Na2MnOsO6 (I4/m), 189Os Mössbauer spectrum by r2SCAN meta-GGA => Os IS (vs. 189Ir source) -1.68 mm/s